Calculated properties

We ran WC on K4H4SeS3 (P1) (remark: doubtful: it includes the strain energy of another functional's geometry) and found that its excess enthalpy over a mechanical mixture of Cc KHSe and Cc KHS is 0.209 meV/atom.